Calculated properties

At the r2SCAN+rVV10 level, monoclinic TlSeO2F (space group P21/m, No. 11) shows an average QTAIM charge of Tl of 0.85 e, an average QTAIM charge of Se of 2.07 e, an average QTAIM charge of O of -1.12 e and an average QTAIM charge of F of -0.69 e.
At the r2SCAN+rVV10 level, monoclinic TlHg3Cl7 (space group C2/m, No. 12) shows an average QTAIM charge of Tl of 0.78 e, an average QTAIM charge of Hg of 0.91 e and an average QTAIM charge of Cl of -0.50 e.
According to r2SCAN, hexagonal Ti4SnC2S (space group P-6m2, No. 187) has an average QTAIM charge of Ti of 1.57 e, an average QTAIM charge of Sn of -0.87 e, an average QTAIM charge of C of -2.06 e and an average QTAIM charge of S of -1.30 e.
According to r2SCAN, Sr5Ca3 (space group Cmmm) has an average QTAIM charge of Sr of 0.57 e and an average QTAIM charge of Ca of -0.95 e.
According to r2SCAN+U, orthorhombic Li3CrO4 (space group P212121, No. 19) has an average QTAIM charge of Li of 0.90 e, an average QTAIM charge of Cr of 2.11 e and an average QTAIM charge of O of -1.20 e.
At the r2SCAN level, tetragonal Cs4OsO4 (space group I4/m, No. 87) shows an average QTAIM charge of Cs of 0.82 e, an average QTAIM charge of Os of 1.54 e and an average QTAIM charge of O of -1.20 e.
At the r2SCAN level, tetragonal Hf2CrNi9 (space group P4/mmm, No. 123) shows an average QTAIM charge of Hf of 1.59 e, an average QTAIM charge of Cr of 0.85 e and an average QTAIM charge of Ni of -0.45 e.
At the r2SCAN level, cubic LaCuSn (space group F-43m, No. 216) shows an average QTAIM charge of La of 1.44 e, an average QTAIM charge of Cu of -0.64 e and an average QTAIM charge of Sn of -0.79 e.